When a surface O atom (bonded to 3 Hf, and to Mo of the adsorbate; 0.3 Å below the adsorbate-free surface's top heavy atom) beside intact adsorbed MoF6 on clean monoclinic HfO2(-111) slab (adsorbed at a surface density of 0.76 × 10¹⁴ per cm²) is calculated with HSE06 ΔSCF on r²SCAN+rVV10 geometries (remark: its lab check passed, but had no case like this; at best metastable, as a reacted form is lower; less sure, as electrons probably drifted into a level that the hole pulls down), the core-level O 1s binding energy (from the vacuum level of the adsorbate-free surface, calibrated to one measured line) is 537.40 eV and the core-level O 1s binding-energy shift (relative to the substrate's own line) is 1.91 eV.
When a surface O atom (bonded to 2 Si; 2.3 Å below the surface's top heavy atom; one of 8 alike) of α-cristobalite SiO2(101) with 4.9 Cl per nm² is calculated with HSE06 ΔSCF on r²SCAN+rVV10 geometries (remark: its lab check passed, but had no case like this), the core-level O 1s binding energy (from the vacuum level, calibrated to one measured line) is 538.45 eV and the core-level O 1s binding-energy shift (relative to the substrate's own line) is 0.03 eV.
When a surface O atom (bonded to 5 Mg; level with the surface's top heavy atom; one of 16 alike) of clean (100) surface of MgO is calculated with r²SCAN ΔSCF on r²SCAN+rVV10 geometries, the core-level O 1s binding energy (from the vacuum level, calibrated to one measured line) is 533.71 eV, the core-level O 1s binding-energy shift (relative to the substrate's own line) is -0.16 eV, the initial-state part of the O 1s shift (relative to the substrate's own line) is -0.13 eV and the final-state (screening) part of the O 1s shift (relative to the substrate's own line) is -0.03 eV.
When an O atom (in ClMoO2; bonded to Mo, and to La of the surface; one of 2 alike) of the adsorbed product of the step MoO2Cl2 → MoO2Cl* + Cl* on pristine hexagonal La2O3(0001) (adsorbed at a surface density of 0.83 × 10¹⁴ per cm²) is calculated with HSE06 ΔSCF on r²SCAN+rVV10 geometries (remark: its lab check passed, but had no case like this; the product may have lower forms; a little less sure, as it converged slowly), the core-level O 1s binding energy (from the vacuum level of the adsorbate-free surface, calibrated to one measured line) is 534.34 eV.
When a surface O atom (bonded to H and Al, and to Ta of the adsorbate; donating an H bond to O; 0.8 Å above the adsorbate-free surface's top heavy atom) beside intact adsorbed TaCl5 on hydroxylated α-Al2O3(0001), with 15.3 bridging OH per nm² (coverage 0.73 per nm²) is calculated with PBEsol ΔSCF on r²SCAN+rVV10 geometries (remark: its lab check passed, but had no case like this; a bond of the surface opens), the core-level O 1s binding energy (from the vacuum level of the adsorbate-free surface, calibrated to one measured line) is 535.81 eV and the core-level O 1s binding-energy shift (relative to the substrate's own line) is 1.47 eV.
We ran HSE06 ΔSCF on the mean line of the regular O atoms inside the amorphous SiO2 in a stack of amorphous SiO2 on β-Ga2O3(-201) (remark: one small model of the interface; includes this model's interface dipole) and found that its core-level O 1s binding energy (from the valence band maximum of β-Ga2O3, calibrated to one measured line) is 529.28 eV.
We ran r²SCAN ΔSCF on r²SCAN+rVV10 geometries on an O atom (in C2H4O2; bonded to C, and to Si of the surface) of reacted acetic acid (inserted into a surface Si-Si bond) on silicon (100) surface in the 2×1 reconstruction with one fluorine atom bonded to each dimer atom (adsorbed at a surface density of 0.85 × 10¹⁴ per cm²) (remark: other products may be lower) and found that its core-level O 1s binding energy (from the vacuum level of the adsorbate-free surface, calibrated to one measured line) is 538.02 eV.
We ran RPBE ΔSCF on r²SCAN+rVV10 geometries on an O atom (in CH3OS; bonded to S, and to Mo of the surface) of reacted MeSO3H (split into CH3OS (on Mo), O (on Mo) and OH (on Mo)) on bare Mo(110) surface (adsorbed at a surface density of 0.89 × 10¹⁴ per cm²) (remark: its lab check passed, but had no case like this; other products may be lower) and found that its core-level O 1s binding energy (from the Fermi level, calibrated to one measured line) is 530.60 eV.
When an O atom (in C2CoNO3; bonded to N) of reacted Co(CO)3(NO) (split into C2CoNO3 (on Al and Ru) and CO (on Ru)) on bare RuAl(110) (coverage 1.00 per nm²) is calculated with RPBE ΔSCF on r²SCAN+rVV10 geometries (remark: its lab check passed, but had no case like this; other products may be lower), the core-level O 1s binding energy (from the Fermi level, calibrated to one measured line) is 531.07 eV.
When the mean line of the regular O atoms inside the amorphous Al2O3 in a stack of orthorhombic Hf0.5Zr0.5O2(100)/amorphous Al2O3 stack is calculated with HSE06 ΔSCF (remark: one small model of the interface; the alloy is an ordered stand-in; includes this model's interface dipole), the core-level O 1s binding energy (from the valence band maximum of orthorhombic Hf0.5Zr0.5O2, calibrated to one measured line) is 528.12 eV.
We ran PBEsol ΔSCF on r²SCAN+rVV10 geometries on an O atom (in Cl2HHfO; bonded to H and Hf, and to Zr of the surface) of the adsorbed product of the step O-HfCl3* + H2O → O-HfCl2(OH)* + HCl (earlier: HfCl4 binds at O-H and loses Cl as HCl) on hydroxylated monoclinic ZrO2(-111), with 4.5 bridging OH per nm² (coverage 0.75 per nm²) (remark: its lab check passed, but had no case like this; the product may have lower forms) and found that its core-level O 1s binding energy (from the vacuum level of the adsorbate-free surface, calibrated to one measured line) is 536.00 eV and its core-level O 1s binding-energy shift (relative to the substrate's own line) is 1.17 eV.
When a surface O atom (bonded to Zn and Ga, and to C of the adsorbate; 0.4 Å below the adsorbate-free surface's top heavy atom) beside intact adsorbed hexafluoroacetylacetone (enol) on amorphous InGaZnO4 with 6.9 OH groups/nm² (adsorbed at a surface density of 0.86 × 10¹⁴ per cm²) is calculated with PBEsol ΔSCF on r²SCAN+rVV10 geometries (remark: its lab check passed, but had no case like this; one small patch, and a learned potential made the glass; the surface is metastable, as it has a lower form; at best metastable, as a reacted form is lower; a bond of the surface opens), the core-level O 1s binding energy (from the vacuum level of the adsorbate-free surface, calibrated to one measured line) is 536.65 eV and the core-level O 1s binding-energy shift (relative to the substrate's own line) is 2.01 eV.